Calculated properties

| formula | symmetry | system | functional | remark | result |
|---|---|---|---|---|---|
| Ag2Ti2SiGe | Pmn21 | - | PET-OMat-S (machine-learned potential) | without LO-TO splitting | highest phonon wavenumber at q = 0 (without LO–TO splitting) 337 cm⁻¹ |
| LaIn3(1 1 1) surface | Pm-3m | t_film = 8.3 Å | PBE+D3(BJ) | - | work function Φ 3.5 eV |
| PbFCl-type SrFCl(1 0 0) surface | - | t_film = 8.3 Å | vdW-DF2 | - | electron affinity (EA) 1.4 eV |
| InGa3Al2Sb6 | P3m1 | neutral Sb vacancy (next to 1 Al and 3 Ga), 36-atom cell | PBEsol | - | average outward movement of the atoms coordinating the defect site -0.506 Å; greatest distance moved by any host atom 0.723 Å |
| NbSSe | P-6m2 | Ta(Nb) defect (next to 6 S), substituted fraction x = 1/8 | PBE+D3(BJ) | - | lattice parameter along the a axis 3.358 Å; unit cell dimension c 12.23 Å; average of the 6 shortest interatomic distances from the doping site 2.475 Å; relative change in volume per atom 0.131 % |
| alpha-Ga2O3 | R-3c | (0001) surface, 6.7 Å film | PBE0@PBE | - | VBM depth below vacuum 8.9 eV |
| Ru3Pt(1 0 0) surface | Imm2 | t_film = 8.1 Å | r²SCAN+SOC | - | near-Fermi-level density of states (DOS, window half-width ≈ 0.2 eV) 1.362 states/eV per atom |
| wurtzite H4NF(10-10) surface | - | t_film = 7.5 Å | PBEsol | doubtful: it includes the strain energy of another functional's geometry | surface formation energy 0.2 J/m² |
| LiBaBi | P-62m | (10-10) surface, 7.3 Å film | PBEsol | - | VBM depth below vacuum 2.8 eV |
| Ti3Co3Ge2Si | P3 | neutral Co(Ge) defect (next to 3 Co and 6 Ti), 27-atom supercell, referenced to the pure elements | MACE-MPA-0 (machine-learned potential) | - | defect formation energy 1.7 eV |
| cinnabar-type cadmium telluride | - | Br(Te) defect, substituted fraction x = 1/12 | PET-OMat-S+D3(BJ) (machine-learned potential) | - | substitution energy E_sub -0.6 eV |
| ScInGa2Al4O12 | Pm | - | vdW-DF-cx | doubtful | directionally averaged hole effective mass (harmonic mean) 3.123 m_e |
| TiCrN2(1 1 0) surface | P4/mmm | t_film = 6.3 Å | r²SCAN | - | magnetization M 0.8 μ_B/atom |
| BiSb3TeSe5 | - | two-dimensional structure | PET-OMat-S+D3(BJ) (machine-learned potential) | - | heat of formation -0.2 eV atom⁻¹ |
| MoRu4 | P-6m2 | Co(Ru) defect (site 3 of 5), with 12.5% cobalt | LDA (VWN) | doubtful | total spin moment per cell 1.039 μ_B |
| InGaPAs(11-20) surface | R3m | t_film = 6.1 Å | PBEsol | - | average nearest-neighbor distance ⟨d_NN⟩ 2.433 Å; slab thickness d between the centres of the outermost atoms 4.827 Å; shortest interatomic contact 2.348 Å |
| InGa4AlSb6 | P3m1 | neutral V(Sb) defect (site 1 of 6), 36-atom supercell, referenced to the pure elements | SevenNet-l3i5 (machine-learned potential) | - | defect formation energy 1.9 eV |
| NiFe(11-20) surface | P-6m2 | t_film = 4.9 Å | PBEsol | - | average nearest-neighbor distance ⟨d_NN⟩ 2.398 Å; slab thickness d between the centres of the outermost atoms 3.650 Å; shortest interatomic contact 2.387 Å |
| Al3Ni(1 1 1) surface | Pm-3m | t_film = 6.7 Å | PBE | - | work function Φ 4.2 eV |
| LiNbO3-type lithium tantalate | - | Pd(Li) defect, substituted fraction x = 1/8 | PBEsol | - | total spin moment per cell 1 μ_B; largest atomic spin magnetic moment 0.652 μ_B |
| HfZrVN3(11-20) surface | P3m1 | t_film = 6.3 Å | PBE | doubtful | near-Fermi-level density of states (DOS, window half-width ≈ 0.2 eV) 0.571 states/eV per atom |
| HfTiH4 | R-3m | Zr substituting for Hf, 14.3% Zr | WC | - | near-Fermi-level density of states (DOS, window half-width ≈ 0.4 eV) 0.391 states/eV per atom |
| soluble anhydrite (calcium sulfate) | P6222 | neutral S(i) defect, 36-atom supercell | PBE | doubtful | calculated width of the largest electronic gap close to E_F 2.010 eV |
| TiNiGe(1 0 0) surface | Pnma | t_film = 9.2 Å | PET-MAD-S 1.6 (machine-learned potential) | - | surface formation energy 2.4 J/m² |